Simulation summary

crystal	functional	remark	result
Fm-3m KF(100) on I4/mmm Na2HgO2(001)	r2SCAN+rVV10	-	work of separation per unit area 0.295 J/m^2; d<sub>min</sub> (film–substrate) 2.48 angstrom; interfacial dipole energy -0.387 eV
Ir(111) [Fm-3m] on a Ru(0001) [P6<sub>3</sub>/mmc] substrate	r2SCAN+rVV10	-	work of separation per unit area 6.30 J/m^2; d<sub>min</sub> (film–substrate) 2.66 angstrom; ΔΦ (Ir relative to Ru) 0.502 eV
InAs(110) [F-43m] on a BiInO<sub>3</sub>(010) [Pna2<sub>1</sub>] substrate	r2SCAN+rVV10	-	work of separation per unit area 1.20 J/m^2; d<sub>min</sub> (film–substrate) 2.14 angstrom; interfacial dipole energy 0.188 eV
Fm-3m KBr(100) on Pm-3m BaSnO3(100)	r2SCAN+rVV10	-	work of separation per unit area 0.430 J/m^2; d<sub>min</sub> (film–substrate) 2.79 angstrom; interfacial dipole energy -0.714 eV
Fm-3m MgO(100) on F-43m Li2AgSb(100)	r2SCAN+rVV10	-	work of separation per unit area 0.731 J/m^2; d<sub>min</sub> (film–substrate) 1.92 angstrom; interfacial dipole energy -1.25 eV
Fm-3m RbCl(100) on P212121 GeF2(011)	r2SCAN+rVV10	-	work of separation per unit area 0.312 J/m^2; d<sub>min</sub> (film–substrate) 2.69 angstrom; interfacial dipole energy -0.772 eV
LiH(100) [Fm-3m] on a KI(110) [Fm-3m] substrate	r2SCAN+rVV10	-	work of separation per unit area 0.225 J/m^2; d<sub>min</sub> (film–substrate) 2.89 angstrom; interfacial dipole energy 0.142 eV
Ga(001) [Cmce] on a ZrMo<sub>2</sub>O<sub>8</sub>(20-1) [C2/c] substrate	r2SCAN+rVV10	this method failed a lab check: work of separation	work of separation per unit area 0.644 J/m^2